1. *BHCl<sub>2</sub> → *BHCl + *Cl over Mo(321): optB88-vdW//rev-vdW-DF2 (remark: the same calculation in rev-vdW-DF2 missed its lab check) E<sub>TS</sub> − E<sub>IS</sub>, with the adsorbed reactant as initial state 0.05 eV, transition-state energy referenced to the vapor-phase reactant -2.35 eV